Calculations on Nb3Mn5Al2 (space group No. 87) with DFT-r2SCAN yield a bulk modulus of 107 GPa.

Calculations on Y2FeRuC2 (space group No. 132) with DFT-PBEsol yield a volume of 15.4 Å³/atom.

Calculations on LaNiGe3 (space group No. 107) with DFT-r2SCAN yield a volume of 18.8 Å³/atom.

With r2SCAN+rVV10, we obtain for ordered NiTe0.5S0.5 (space group No. 160) an energy of formation of -0.30 eV/atom.

With spin-polarised G₀W₀@HSE06 (with r2SCAN+U's spin-orbit coupling added), we obtain for BaNi4O8 (space group No. 166) a splitting of the conduction edge between the spins by G0W0 from HSE06 with spin-orbit coupling of 0.00 eV, a band gap by G0W0 from HSE06 with spin-orbit coupling of 2.01 eV and a margin from the conduction edge up to the lowest empty d level by G0W0 from HSE06 with spin-orbit coupling of 0.00 eV.

Calculations on Zn3VO5 (space group No. 4) with r2SCAN+U yield an energy of formation of -1.90 eV/atom.

With r2SCAN+U, we obtain for Mo8O21 (space group No. 7) a bulk modulus of 40 GPa.

Calculations on Mn6CrO7 (space group No. 115) with r2SCAN+U yield a net moment of 0.00 μB/atom.

Calculations on CaFe2O4-type MgAl2O4 with DFT-r2SCAN yield a bulk modulus of 216 GPa. When MgAl2O4 (Pnma) is measured, the bulk modulus is 213 GPa (calcium ferrite type, pressure derivative fixed to 4).

Calculations on post-spinel NaRu2O4 with DFT-r2SCAN yield an energy of formation of -1.29 eV/atom.

With r2SCAN+rVV10, we obtain for ZnRh2SiS6 (space group No. 8) a density of 4.65 g/cm³, an energy above competing phases of 11 meV/atom and a cohesive energy of 4.39 eV/atom.

Calculations on Cs2BaI4 (space group No. 148) with DFT-r2SCAN yield a bulk modulus of 9 GPa.

Calculations on LaNbSn2 (space group Amm2) with DFT-r2SCAN yield an energy of formation of -0.45 eV/atom.

With DFT-r2SCAN, we obtain for Sc4Ni2In3Si (space group Pmm2) a net moment of 0.00 μB/atom.

With r2SCAN+DMFT at 600 K with a fixed double counting, paramagnetic, we obtain for Mo6FeCo2B6 (space group No. 71) (double counting: fixed, bands: r2scan, kelvin: 600) a paramagnet's gap by DMFT of 0.0 eV, a mass enhancement by DMFT of 1.26, an electronic heat capacity coefficient γ by DMFT, per formula unit of 25.5 mJ/(mol K²), a paramagnet's largest lasting local moment along one axis by DMFT of 0.37 μB and a largest instantaneous local moment along one axis by DMFT of 1.77 μB.

With r2SCAN+rVV10, we obtain for Pd2Ir2S5 (space group No. 1) an energy of formation of -0.38 eV/atom.